DFT results

CuAl2-type NiTa2 (I4/mcm), (001) biaxial strain, ε = +3% | EAM (force field) | lowest optical phonon at the zone centre (negative if imaginary): 79.69 cm⁻¹
RbSbTe2 (R-3m) | PBEsol | bulk modulus: 28 GPa
Pt3ScLu2Li3Si3 (Imm2) | PBEsol (remark: without LO-TO splitting) | highest zone-center phonon frequency: 410 cm⁻¹
Sc5GaN6 (Pmmm) | PBEsol | formation energy: -1.74 eV per atom